At the DFT-PBEsol level, GdSbO4 [P2/c] shows a lowest zone-centre optic mode frequency (negative when imaginary) of 102.8 cm-1.
According to DFT-HSE06, Pd$_3$Ni$_3$Ti$_2$ [No. 21] has a formation energy of -0.51 eV atom⁻¹.
According to LDA (VWN), NiCo$_2$Ta [No. 123] has a D(E) averaged from about 0.2 eV below to about 0.2 eV above E$_F$ of 0.829 states/eV per atom, a mean Fermi speed of 2.119 10⁵ m/s, a spin polarization around the Fermi energy of -32.01 % and a maximum local spin moment of 0.314 Bohr magnetons.
At the SevenNet-l3i5 (machine-learned potential) level, Cu$_2$SiS$_3$ [No. 36] (-3% biaxial strain in the (001) plane, other dimensions held) shows a lowest zone-centre optic mode frequency (negative when imaginary) of 68.26 cm-1.
At the PET-OMat-S+D3(BJ) (machine-learned potential) level, In3GaAlAs5 [Cm] (remark: without LO-TO splitting) shows a highest optical phonon frequency at Γ of 343 cm-1.
At the DFT-PBEsol level, Al3As2Sb [P3m1] shows a cell volume per atom of 24.9 Å3/atom.
At the MACE-MPA-0 (machine-learned potential) level, GaIn$_4$P$_5$ [No. 82] shows a formation energy of -0.26 eV atom⁻¹.
According to DFT (LDA), Cd$_3$MgS$_4$ [No. 12] has a cell volume per atom of 19.0 Å3/atom.